TiNiSi-type LaPdSn, (001) face, film thickness 15.8 Å by DFT (r2SCAN) -> average nearest-neighbor distance ⟨d_NN⟩ 2.831 angstrom, film thickness (nucleus to nucleus) 14.53 angstrom, shortest interatomic distance 2.672 angstrom